| Formula | System | Theory | Remark | Effective Hubbard correlation energy U of the defect at charge +2 [eV] |
|---|---|---|---|---|
| near-interface N_O in an a-HfO2/a-InGaZn4O7 stack | site in the amorphous HfO2 film, 0.7 Å off interface 2, CN = 3 (Hf) | r²SCAN | one site in one model; includes a wider rearrangement of the stack; not converged with the cell's size; its depth differs with its charge; the same calculation in HSE06 missed its lab check | -0.36 |